First-principles data

At the DFT-r2SCAN level, CsH2PO4 [P21] shows an electron effective mass of 0.48 m₀. At the r2SCAN+rVV10 level, orthorhombic mercury cadmium sulfide (Hg2CdS3) [Cmc21] shows an electron effective mass of 0.07 m₀. At the r2SCAN+rVV10 level, Rb2KNaI4 [P2/m] shows an electron effective mass of 0.34 m₀. At the r2SCAN+rVV10 level, triclinic C15H9NO4S [P-1] shows an electron effective mass of 3.50 m₀. At the r2SCAN+rVV10 level, monoclinic ordered MgI1.5Br0.5 [C2/m] shows an electron effective mass of 0.46 m₀. According to r2SCAN+U, orthorhombic magnesium chromium fluoride (MgCrF5) [P212121] has an electron effective mass of 9.80 m₀. According to DFT-r2SCAN, orthorhombic BaAuScSe2S [Cmcm] has an electron effective mass of 1.00 m₀. According to r2SCAN+U, triclinic Co3F8·2H2O [P-1] has an electron effective mass of 23.00 m₀. According to DFT-r2SCAN, monoclinic LaAsO3 [P21/c] has an electron effective mass of 1.40 m₀. According to r2SCAN+U+rVV10, trigonal indium chromium tin chloride (InCrSnCl6) [P312] has an electron effective mass of 3.60 m₀. According to DFT-r2SCAN, orthorhombic calcium indium phosphide (Ca11InP9) [Iba2] has an electron effective mass of 1.70 m₀. According to r2SCAN+U, Ca2CeMoO6 [P21/c] has an electron effective mass of 13.00 m₀. According to r2SCAN+rVV10, rhombohedral barium vanadium selenide (Ba3V2Se8) [R-3m] has an electron effective mass of 2.50 m₀. According to DFT-r2SCAN, orthorhombic Ca4PNSe [Cmcm] has an electron effective mass of 0.42 m₀. At the r2SCAN+U level, monoclinic CaFeAs2O7 [P21/c] shows an electron effective mass of 0.49 m₀. According to r2SCAN+rVV10, rhombohedral MgSb2Te4 [R-3m] has an electron effective mass of 0.22 m₀. At the r2SCAN+rVV10 level, rhombohedral thallium silver indium chloride (TlAgIn2Cl8) [R-3] shows an electron effective mass of 0.82 m₀. According to DFT-r2SCAN, orthorhombic cesium niobium chloride (CsNb4Cl11) [Pmma] has an electron effective mass of 3.90 m₀. According to DFT-r2SCAN, rhombohedral silver rhenium fluoride (AgReF6) [R-3] has an electron effective mass of 11.00 m₀. According to r2SCAN+rVV10, orthorhombic Cs-Rb-Pb-Bi compound CsRbPb2Bi2 [Imm2] has an electron effective mass of 0.21 m₀. According to DFT-r2SCAN, monoclinic barium beryllium hydride (BaBe2H6) [C2/c] has an electron effective mass of 0.53 m₀. At the DFT-r2SCAN level, monoclinic copper magnesium oxide (Cu11Mg4O15) [Pm] shows an electron effective mass of 13.00 m₀. At the r2SCAN+rVV10 level, C14H8N2 [C2/c] shows an electron effective mass of 5.00 m₀. At the DFT-r2SCAN level, monoclinic Nd3Si2S8I [C2/c] shows an electron effective mass of 1.70 m₀.